Calculated properties

Chromium diffusion by exchange with a vacancy in AuAl2 [Fm-3m, #225] (on the Al sublattice, in a pair with one Al vacancy) was studied in PBEsol on r2SCAN geometries (remark: not checked against measurements), where its solute–vacancy binding energy (positive = attractive) equals 0.13 eV. Within RPBE on r2SCAN geometries, Ni migration by the vacancy mechanism in IrAl [Pm-3m] (on Ir's site, paired with a vacancy of Ir) (remark: not checked against measurements; may not be converged with the cell's size) is found to have a solute–vacancy binding energy (positive = attractive) of -0.13 eV. Within RPBE on r2SCAN geometries, calcium diffusion by exchange with a vacancy in TaN [P-6m2, #187] (on the Ta sublattice, in a pair with one Ta vacancy) (remark: not checked against measurements; a structure wasn't relaxed in its final electronic state) is found to have a solute–vacancy binding energy (positive = attractive) of 0.91 eV. Be migration by the vacancy mechanism in PtAl2 [Fm-3m] (on Al's site, paired with a vacancy of Al) was studied in r²SCAN (remark: not checked against measurements), where its solute–vacancy binding energy (positive = attractive) equals 0.01 eV. Zn migration by the vacancy mechanism in TaB2 [P6/mmm] (on Ta's site, paired with a vacancy of Ta) was studied in PBEsol on r2SCAN geometries (remark: not checked against measurements), where its solute–vacancy binding energy (positive = attractive) equals 0.02 eV. Within RPBE on r2SCAN geometries, germanium diffusion by exchange with a vacancy in TiSi [Pnma, #62] (Si-site substitution plus Si vacancy, b < c < a cell convention) (remark: not checked against measurements) is found to have a solute–vacancy binding energy (positive = attractive) of 0.24 eV. Beryllium diffusion by exchange with a vacancy in WC [P-6m2, #187] (on the C sublattice, in a pair with one C vacancy) was studied in RPBE on r2SCAN geometries (remark: not checked against measurements), where its solute–vacancy binding energy (positive = attractive) equals 0.34 eV. Nickel diffusion by exchange with a vacancy in NbAl3 [I4/mmm, #139] (on the Al sublattice, in a pair with one Al vacancy) was studied in RPBE on r2SCAN geometries (remark: not checked against measurements), where its solute–vacancy binding energy (positive = attractive) equals -0.21 eV. Within optB86b-vdW on r2SCAN geometries, beryllium diffusion by exchange with a vacancy in TiTaN2 [I41/amd, #141] (alloy with ordered site occupancy, diffusing atom at a N lattice site, forming a pair with a missing N atom) (remark: not checked against measurements) is found to have a solute–vacancy binding energy (positive = attractive) of 0.55 eV. Ir migration by the vacancy mechanism in ZrC [Fm-3m] (on Zr's site, paired with a vacancy of Zr) was studied in r²SCAN (remark: not checked against measurements), where its solute–vacancy binding energy (positive = attractive) equals 2.03 eV. Manganese diffusion by exchange with a vacancy in V2N [P-31m, #162] (substituting for V, as a complex with a vacant V site) was studied in PBEsol on r2SCAN geometries (remark: not checked against measurements), where its solute–vacancy binding energy (positive = attractive) equals 0.29 eV. Within RPBE on r2SCAN geometries, sodium diffusion by exchange with a vacancy in Ta2N [P-31m, #162] (on the Ta sublattice, in a pair with one Ta vacancy) (remark: not checked against measurements) is found to have a solute–vacancy binding energy (positive = attractive) of 0.33 eV. Sodium diffusion by exchange with a vacancy in MoP [P-6m2, #187] (on the Mo sublattice, in a pair with one Mo vacancy) was studied in optB86b-vdW on r2SCAN geometries (remark: not checked against measurements; a structure wasn't relaxed in its final electronic state), where its solute–vacancy binding energy (positive = attractive) equals 0.20 eV.